DFT (r2SCAN) gives B on Si's site next to interstitial C in 4H-SiC (P63mc) (4H polytype, charge -1, Cs symmetry, local vibrational mode: the highest of 3, shared by the defect's B and C) an isotope shift of the harmonic wavenumber (¹³C in place of ¹²C at the defect's C) of -24.4 cm-1 and an isotope shift of the harmonic wavenumber (¹⁰B in place of ¹¹B at the defect's B) of 32.4 cm-1.
B3LYP-D4/C-PCM predicts that the third transition state in the aqueous cleavage of the Si-N bond of Si(OSiH3)3-NHSiH3 (a cluster model of silicon oxynitride) by HF (3 further explicit waters, etchant at 1 mol/L, associative path; at this point: Si-N breaks) has a Si-N distance (bond to the leaving group) of 2.462 Å and a magnitude of the imaginary frequency of 188 cm-1.
r²SCAN on r²SCAN+rVV10 geometries predicts that a freestanding HfO₂ membrane with (1̄11) faces and 5 cation layers, derived from the monoclinic P21/c polymorph (surface loading of 3 H₂O for every 44 Å² of each face) (remark: the same calculation in r2SCAN+rVV10 missed its lab check) has a surface energy (mean of both faces, relative to the crystal and free H2O at 0 K) of -0.14 J/m² and an energy change from the bare film (per H2O taken up, negative if favorable) of -1.273 eV.
transition-state theory on optB88-vdW//r²SCAN+rVV10 gives the reaction Ru(EtCp)* + H2 → RuH(EtCp)* + H* (with that H on an atom that held the fragment) on surface product of Ru(CpEt)2 + O-H* → O-Ru(CpEt)* + HCpEt on a-Ta₂O₅ with 4.7 OH sites per square nanometer (surface cell area 1.27 nm², p = 10 Pa) (remark: not checked against measurements; one patch of a glass that a learned potential made; the adsorbed molecule has a nearly broken bond; the product can fall back, so it assumes a further step that takes 1 s; the slab has a lower form) a log10 of the net rate per site in s⁻¹, ignoring competing reactions (150 °C) of -16.0, a log10 of the net rate per site in s⁻¹, ignoring competing reactions (250 °C) of -14.9, a log10 of the net rate per site in s⁻¹, ignoring competing reactions (350 °C) of -14.3 and a log10 of the net rate per site in s⁻¹, ignoring competing reactions (450 °C) of -13.8.
PBE0-D3(BJ)//ωB97X-D3(BJ) predicts that the gas-phase dissociative ionization e⁻ + GeEtCl → GeCl⁺ + C2H5 + 2 e⁻ (remark: not checked against measurements) has a thermochemical threshold energy at 0 K of 9.89 eV.
DFT (r2SCAN) predicts that an interstitial fluorine atom in cubic scandia (Ia3̄, No. 206) (at the lowest point of the migration energy curve) (remark: not checked against measurements) has a relaxation volume (charge -1, Fermi level at the valence band top) of 6.6 Å³ and a relaxation volume (charge -1, Fermi level at the conduction band bottom) of 5.3 Å³.
PBE0-D3(BJ)//ωB97X-D3(BJ) predicts that the gas-phase ion-pair formation e⁻ + Ru(allyl)2 → Ru(allyl)⁺ + allyl⁻ + e⁻ (remark: not checked against measurements; a ground state's spin is unsure) has a thermochemical threshold energy at 0 K of 9.15 eV.
ωB97X-D3(BJ) predicts that gaseous BCl2(OMe)⁺ (doublet, cation of: dichloro(methoxy)borane) has a Hirshfeld charge on the B atom of 0.31 e, a least positive Hirshfeld charge on one Cl atom of 0.26 e, a most positive Hirshfeld charge on one Cl atom of 0.30 e, a Hirshfeld charge on the methoxo ligand of 0.13 e, a Hirshfeld spin population on the B atom of 0.02 and a lowest Hirshfeld spin population on one Cl atom of 0.46.
r²SCAN+rVV10 gives one Au atom on free-standing monolayer 1H-WS2 with two neighbouring empty S columns (remark: not checked against measurements) a barrier to pass through the sheet from where it lands of 2.91 eV.
PBE0-D3(BJ)//ωB97X-D3(BJ) predicts that the gas-phase reaction Al(CH3)3 + SiF(OSiH3)3 → Al(CH3)2F + Si(CH3)(OSiH3)3 (second reactant: a molecular model of a fluoride; surface modeled: silica) (remark: not checked against measurements) has a reaction enthalpy at 298 K of -55.1 kJ/mol.
HSE06 ΔSCF on r²SCAN geometries gives a gallium vacancy defect paired with an interstitial hydrogen atom in IGZO (InGaZnO₄) (P2/m, No. 10) (Ga and Zn ordered in rows, charge -2, atom: O with 1 H at 0.99 Å, 2 Zn at 2.01 Å and 1 Ga at 2.14 Å, 1.0 Å from the defect) (remark: such values missed their lab check) a core-level O 1s binding-energy shift (relative to the same site in the perfect crystal) of 0.67 eV and a core-level O 1s binding-energy shift (relative to the mean over O's sites in the perfect crystal) of 0.73 eV.
ωB97X-D3(BJ) predicts that the TS of the protolysis GaF₃(g) + HCl(g) → GaClF₂(g) + HF(g) (singlet pathway) has a magnitude of the imaginary frequency of 544 cm-1 and a total Hirshfeld charge on the first reactant's atoms of -0.13 e.
DFT (r2SCAN) predicts that antipolar orthorhombic (Pbca) ZrO2 with Lu on 6.25% of the cation sites and compensating vacancies on 1.56% of the O sites (stress-free, one quasi-random Zr30Lu2O63 cell) (remark: not checked against measurements) has a calculated band gap (counting any defect levels) of 3.87 eV.
r²SCAN+rVV10 predicts that benzene adsorbed on bare TiN(100) (0.86 intact molecules per nm²) has a deformation energy of the surface of 0.04 eV, a deformation energy of the adsorbate of 0.00 eV, an interaction energy of the deformed adsorbate and surface of -0.82 eV and a nonlocal dispersion term of the adsorption energy of -0.46 eV.
DFT (r2SCAN) gives La-doped wurtzite Al₀.₈₃Sc₀.₁₇N with La on 12.5% of cation sites (stress-free, Al₃₄Sc₈La₆N₄₈ SQS supercell, one configuration) (remark: the same calculation in r2SCAN+rVV10 missed its lab check) an electromechanical coupling kt² of 11.6 %.
r²SCAN-D4//ωB97X-D3(BJ) gives gaseous CMe2 (name: dimethylcarbon) (remark: a ground state's spin is unsure) an electronic energy of the triplet relative to the singlet of -0.30 eV.